Computed values

compound & system & theory & remark & distance from the centre plane of the sheet [Å] & Bader effective charge of Si [e] & site-projected magnetic moment of Si inside its PAW sphere [μB] & closest Si···B contact distance between guest and sheet [Å] & maximum displacement of the membrane atoms [Å] & membrane deformation energy [eV] \\
\hline
one Si atom on free-standing monolayer h-BN, four-atom hole around one B (that B and its three neighbours removed) & at the transition state for passing through & r2SCAN+rVV10 & bonds of the sheet break open & 0.41 & 0.56 & 0.00 & 1.99 & 1.05 & 5.16 \\